DFT results

Crystal, Symmetry, Functional, Average volume of calcium atoms by Bader partitioning [Å^3], Average volume of manganese atoms by Bader partitioning [Å^3], Average volume of chromium atoms by Bader partitioning [Å^3], Average volume of oxygen atoms by Bader partitioning [Å^3]
Ca2MnCrO6, P-1, r2SCAN+U, 10.8, 6.5, 6.7, 11.5